Zn4SSe2Te [P3m1] was studied in PET-OMAD-S (machine-learned potential), where its shear modulus (Hill average) equals 26.33 GPa, its Young's modulus (Hill average) equals 68.94 GPa, its elastic constant C11 equals 97.38 GPa, its elastic constant C12 equals 45.23 GPa, its elastic constant C13 equals 34.99 GPa and its elastic constant C33 equals 116.5 GPa.
KNaH4N2 [Pm] (at 4.5 GPa) was studied in DFT-LDA (remark: doubtful: the cell isn't fully relaxed), where its hole mass (harmonic mean over directions) equals 1.074 m_e.
Within MS2, Ba3Zr2SnO9 [Cmmm] (at 10 GPa) is found to have a mean electron mass of 0.83 m_e.
rock-salt RbBr [Fm-3m] was studied in revTPSS, where its hole mass (harmonic mean over directions) equals 1.621 m_e.
A sheet of HfSnSe2Te2 (-0.5% biaxial strain in its plane) was studied in DFT (PBEsol), where its density of states within about 0.2 eV of the Fermi level equals 0.248 states/eV per atom, its energy relative to the unstrained cell equals 0.521 meV/atom and its mean in-plane stress, positive in tension equals -0.350 N/m.
Within HSE06 hybrid DFT, LiFeAsO4 [Pnma] (on the lattice of LiFePO4) is found to have a largest spin moment on one atom of 3.676 μB.
Within HSE06 hybrid DFT, ScAlN2 [P3m1] (on the lattice of InAlN2) is found to have a calculated band gap of 4.20 eV.
B2 PtAl [Pm-3m] was studied in DFT (PBEsol), where its density of states within about 0.2 eV of the Fermi level equals 0.329 states/eV per atom and its mean Fermi velocity equals 10.15 10⁵ m/s.
Ta2WCo9 [R3m] (-0.75% uniaxial strain along [0001]) was studied in DFT (PBEsol), where its mean transverse strain equals 0.187 %.
PtCdSi [F-43m] was studied in SevenNet-l3i5 (machine-learned potential), where its elastic constant C11 equals 116.6 GPa, its elastic constant C12 equals 84.92 GPa and its elastic constant C44 equals -72.84 GPa.
Within DFT (PBEsol), Sn2GeSiTe8 [Pmmm] is found to have an energy of formation of 0.20 eV/atom.
Within optB88-vdW, Sr2NbZrO6 [I4/m] is found to have a density of states within about 0.2 eV of the Fermi level of 0.235 states/eV per atom.